We ran GLLB-SC on CaS2 (I4/mcm, no. 140) (keeping the BaS2 lattice) and found that its calculated Eg (direct) is 3.214 eV.
When Pt4Nb (I4/m, no. 87) is calculated with HSE06, the electronic density of states near the Fermi level (within about 0.4 eV) is 0.725 states/eV per atom and the highest Γ-point phonon frequency of the simulation cell is 197.5 cm^-1.
When SAt (P-1, no. 2) is calculated with BEEF-vdW (remark: doubtful: it relaxed to a cell whose proportions differ from the given one's by over 8%; without LO-TO splitting), the ω_max(Γ) is 442 cm^-1.
We ran r2SCAN+SOC on PtZn2SrGe (I4mm, no. 107) and found that its ΔHf is -0.61 eV per atom.